Compound, Space group, System, Theory, Remark, Result
MgAg2InF7, Imma, "Hg substituting for In, 1 in 4", BEEF-vdW, doubtful: it includes the strain energy of another functional's geometry, substitution energy 4.97 eV
V3Rh2Pt3, Pm, -, DFT (PBEsol), -, theoretical band gap 0.00 eV
HgZn₂S₂Te (100) surface, "Imm2, no. 44", 8.0 Å thick film, DFT (PBEsol), -, theoretical band gap 1.52 eV
Nb₂MoO₈, "P1, no. 1", "substitutional zirconium on the niobium site (Zr_Nb) (site 2 of 2), substituted fraction x = 1/6", DFT (PBEsol), -, lattice constant a 3.872 Å; lattice constant b 3.919 Å; lattice constant c 10.36 Å; mean distance from the doped site to its 6 nearest neighbours 2.079 Å; change in volume per atom 0.900 %
Sr₂FeGa₃, "P6₃/mmc, no. 194", "substitutional nickel on the iron site (Ni_Fe), substituted fraction x = 1/6", DFT (PBEsol), not the ground state, density of states within about 0.4 eV of the Fermi level 0.672 states/eV per atom; spin polarisation near the Fermi level -29.93 %; net spin moment of the cell 9.352 μB; largest spin moment on one atom 2.210 μB
RbAlF₂Cl₂, "P4/mmm, no. 123", -, DFT (r2SCAN), -, volume 19.1 Å³/atom
Mg₄Pt₂GaGe, "P6̄m2, no. 187", -, SevenNet-0 (machine-learned potential), -, formation energy -0.61 eV/atom
Ca₂Zn₃Al, "Cm, no. 8", -, MACE-MPA-0 (machine-learned potential), -, shear modulus (Hill average) 24.70 GPa; Young's modulus (Hill average) 62.52 GPa; Poisson's ratio (Hill average) 0.265; longitudinal speed of sound in a polycrystal 4.462 km/s; transverse speed of sound in a polycrystal 2.522 km/s; elastic Debye temperature 299.8 K